{"formula": "(0001)-oriented rhombohedral Lu6WO12 surface", "sg": "R-3, #148", "xc": "DFT-r2SCAN", "surface energy [J/m²]": 0.94}
{"formula": "rhombohedral Sr3Sc4O9", "sg": "R3, #146", "xc": "DFT-r2SCAN", "theoretical least direct gap [eV]": 4.12}
{"formula": "triclinic Y6Hf12Ga4N9", "sg": "P-1, #2", "xc": "DFT-r2SCAN", "shear modulus [GPa]": 102, "Young's modulus [GPa]": 252}
{"formula": "orthorhombic Ge2SiO6", "sg": "Ibam, #72", "xc": "DFT-HSE06", "volume [Å³ per atom]": 15.5}
{"formula": "tetragonal KScO2", "sg": "I-42d, #122", "xc": "DFT-r2SCAN", "net magnetic moment [μB per atom]": 0.00}
{"formula": "tetragonal Ti3CuBi", "sg": "P4/nmm, #129", "xc": "DFT-r2SCAN", "density [g/cm³]": 7.66, "cohesive energy [eV/atom]": 4.20, "states at Fermi level [per eV per atom]": 0.791}
{"formula": "rhombohedral Mn3Si2O(PO4)6", "sg": "R-3c, #167", "xc": "r2SCAN+U", "theoretical least direct gap [eV]": 2.09}
{"formula": "tetragonal ZrTa2", "sg": "I4/mmm, #139", "xc": "DFT-r2SCAN", "formation energy [eV per atom]": 0.06}
{"formula": "beta-hafnium nitride bromide", "xc": "DFT-HSE06", "theoretical band gap [eV]": 2.87}
{"formula": "monoclinic Rb2BeO2", "sg": "P21/c, #14", "xc": "DFT-r2SCAN", "net magnetic moment [μB per atom]": 0.00}
{"formula": "trigonal Sm2Te3O12", "sg": "P-3m1, #164", "xc": "DFT-r2SCAN", "remark": "4f moments left out", "net magnetic moment [μB per atom]": 0.00}
{"formula": "LiCu4Mg5(SO4)5F5", "sg": "P-1", "xc": "DFT-r2SCAN", "hole self-trapping energy [eV]": 1.39, "depth of the self-trapped hole's level [eV]": 2.79}
{"formula": "Ta13Sn2C12", "sg": "R-3m", "xc": "DFT-r2SCAN", "formation energy [eV per atom]": -0.61}
{"formula": "hexagonal CaAuAs", "sg": "P63/mmc, #194", "xc": "DFT-r2SCAN", "shear modulus [GPa]": 32, "Young's modulus [GPa]": 84}
{"formula": "triclinic Zr7N8", "sg": "P-1, #2", "xc": "DFT-r2SCAN", "adsorption energy of H by r2SCAN [eV]": -0.15}
{"formula": "orthorhombic yttrium orthoarsenate (YAsO4)", "sg": "Cmcm, #63", "xc": "DFT-HSE06", "theoretical least direct gap [eV]": 5.87}
{"formula": "tetragonal InSn3", "sg": "I-42d, #122", "xc": "HSE06+D3", "density [g/cm³]": 7.59, "energy above competing phases [meV/atom]": 6}
{"formula": "(110)-oriented cubic Pb3SnTe4 surface", "sg": "Pm-3m, #221", "xc": "RPBE", "adsorption energy of H by RPBE [eV]": 1.27}
{"formula": "(20-1)-oriented monoclinic Fe3Ga2 surface", "sg": "C2/m, #12", "xc": "DFT-r2SCAN", "work function [eV]": 4.35}
{"formula": "(211)-oriented tetragonal Cs8(NO2)(N3)7 surface", "sg": "P42cm, #101", "xc": "DFT-r2SCAN", "remark": "perhaps lowered by a distortion", "surface energy [J/m²]": 0.17}
{"formula": "tetragonal ordered Mg0.8Hg0.2S", "sg": "I-4, #82", "xc": "DFT-r2SCAN", "formation energy [eV per atom]": -1.36}
{"formula": "tetragonal silicon(IV) oxide (SiO2)", "sg": "I-42d, #122", "case": "(100) face", "xc": "r2SCAN+rVV10", "ionization potential [eV]": 8.63, "observed": "SiO2 (amorphous): ionisation energy 9.4 eV"}
{"formula": "triclinic cupric tungstate", "xc": "r2SCAN+U+rVV10", "shear modulus [GPa]": 62, "Young's modulus [GPa]": 160}
{"formula": "calcium titanate-type magnesium aluminium oxide", "xc": "DFT-HSE06", "formation energy [eV per atom]": -3.00, "observed": "MgAl2O4 (Fd-3m): formation enthalpy -3.4041 eV/atom (298.15 K, oxide melt solution calorimetry)"}